Calculated properties

compound; system; method; remark; E_c − ε(1-/0) [eV]; E_c − ε(2-/1-) [eV]; ε(2-/0) − E_v [eV]; acceptor ionization energy (1-/0) [eV]; ε(2-/1-) − E_v [eV]
a-InGaZnO4 with interstitial O; at a site where it rests at charge 0 as a peroxide ion, with O bonded to Ga at 1.95 Å, In at 2.29 Å, and O bonded to Ga at 1.90 Å, Zn at 1.97 Å; HSE06 (relaxed in HSE06); "a learned potential made the glass; not checked against measurements, and a related check on crystals missed; one site in one model"; 0.28; 1.43; 1.67; 2.24; 1.10